* silicon dangling bond with C_2O back-bonds near the interface of a SiO₂ layer on 3C-SiC(001), 0.8 Å into the 3C-SiC from interface 2, total charge 0, reaction: Si• + H2 → Si-H + H: RPBE (remark: one path at one site in one model; the same calculation in HSE06 missed its lab check) initial-state energy, EIS, with the lone neutral dangling bond and H₂ in the gas phase as the energy zero 0.15 eV, apparent reaction barrier measured from the isolated neutral dangling bond and gaseous H₂ 1.72 eV, final-state energy on the reaction path, measured from the unreacted neutral dangling bond and isolated H₂ 1.60 eV, reaction energy ΔEr with non-interacting reactants and non-interacting products 1.49 eV